Ag₂IrGa (space group Fm3̄m, No. 225) was studied in DFT (r2SCAN), where its net magnetic moment μ equals 0.00 μ_B/atom.
Ag4ZnS3 (space group Pca21) was studied in r2SCAN+rVV10, where its mean atomic volume equals 19.2 Å³ per atom.
Within hybrid DFT (HSE06), AgCo₂O₄ (space group P2/c, No. 13) is found to have a calculated smallest direct band-gap energy Eg,dir of 2.24 eV and a density of 5.76 g/cm^3.
FeCoAl2 (space group P2/m) (double counting: fixed, bands: pbesol, kelvin: 600) was studied in PBEsol+DMFT at 600 K with a fixed double counting, where its proportion of states on the magnetic ions at the poorer edge of the DMFT band gap, defined as 0 if the gap is absent or set by a broad band equals 0.00 %.
Within DFT (r2SCAN), Fe₃PdSb₄ (space group P6₃/mmc, No. 194) is found to have a density of 8.28 g/cm^3, an energy relative to competing phases of 104 meV per atom, a cohesive energy of 3.56 eV/atom and a Fermi-level density of states of 0.52 per eV per atom.
Mn₄Fe₃Sb₃ (space group P3̄m1, No. 164) was studied in r2SCAN+rVV10, where its formation energy per atom equals -0.04 eV/atom.
Bi₂NiO₆ (space group P4₂/mnm, No. 136) was studied in hybrid DFT (HSE06), where its net magnetic moment μ equals 0.00 μ_B/atom.
Within DFT (r2SCAN), Ba₃CaGeN₄ (space group Cc, No. 9) is found to have a mean atomic volume of 20.8 Å³ per atom.
When MnO (cubic, Fm-3m) is measured, the formation enthalpy is -385 kJ/mol (298 K). MnO (space group Pa-3) was studied in r2SCAN+U, where its formation energy per atom equals -1.87 eV/atom.
HfFeP (space group Pnma, No. 62) was studied in DFT-PBEsol, where its net magnetic moment μ equals 0.00 μ_B/atom.
Fe3CoBe16Si4 (space group P-43m) was studied in DFT (r2SCAN), where its elastic shear modulus equals 166 GPa and its Young's modulus (Y) equals 380 GPa.
NiAgZnBi₂ (space group P1, No. 1) was studied in r2SCAN+rVV10, where its mean atomic volume equals 22.8 Å³ per atom.
Sc6Ga2B (space group Fm-3m) was studied in DFT (r2SCAN), where its density equals 3.83 g/cm^3, its energy relative to competing phases equals 70 meV per atom, its cohesive energy equals 4.45 eV/atom and its Fermi-level density of states equals 0.63 per eV per atom.
Within r2SCAN+rVV10, CuSc2O4 (space group C2/c) is found to have a formation energy per atom of -2.97 eV/atom.
Within DFT (r2SCAN), SrCrSnAs₂ (space group Pbcm, No. 57) (remark: the magnetic order is undecided) is found to have a largest atomic magnetic moment of 3.06 μB, a volume magnetization μ0M of 0.00 T, an absolute DOS spin polarization at EF of 0.00 % and a lowest energy among non-FM spin configurations, referenced to FM of -1 meV per magnetic atom.
MnZr₂S₄ (space group Fd3̄m, No. 227) was studied in DFT (r2SCAN), where its density equals 4.11 g/cm^3, its energy relative to competing phases equals 57 meV per atom, its cohesive energy equals 5.37 eV/atom and its Fermi-level density of states equals 0.54 per eV per atom.
Cu₃Os₄O₁₂ (space group C2/m, No. 12) was studied in r2SCAN+U, where its density equals 7.93 g/cm^3 and its energy relative to competing phases equals 116 meV per atom.
Ba₂Sr₅Ta₄V₂O₂₁ (space group R32, No. 155) was studied in constrained RPA (on r2SCAN's bands without spin), where its JH (cRPA, frontier d bands) equals 0.41 eV, its interionic electron-transfer cost normalised to the hopping-induced spread of the orbitals equals 1.30, its U/W for the frontier d manifold in the constrained random-phase approximation equals 2.52 and its cRPA Hubbard U for the frontier d bands equals 3.4 eV.
Sc₂GaVN₂ (space group P6₃/mmc, No. 194) was studied in DFT (r2SCAN), where its largest atomic magnetic moment equals 1.45 μB, its volume magnetization μ0M equals 0.00 T, its absolute DOS spin polarization at EF equals 0.00 % and its lowest energy among non-FM spin configurations, referenced to FM equals -238 meV per magnetic atom.
Cu₅InTe₄ (space group P4/mmm, No. 123) was studied in r2SCAN+rVV10, where its mean atomic volume equals 25.1 Å³ per atom.
Within DFT (r2SCAN), ThFe₂As₂ (space group I4/mmm, No. 139) is found to have a formation energy per atom of -0.66 eV/atom.
Cs2SrCdI6 (space group R3) was studied in r2SCAN+rVV10, where its net magnetic moment μ equals 0.00 μ_B/atom.
Within r2SCAN+rVV10, Ca₂CdO₃ (space group I4/mmm, No. 139) is found to have a mean atomic volume of 13.3 Å³ per atom.
Within r2SCAN+U+rVV10, CrTiF₈ (space group P2₁, No. 4) is found to have a mean atomic volume of 11.9 Å³ per atom.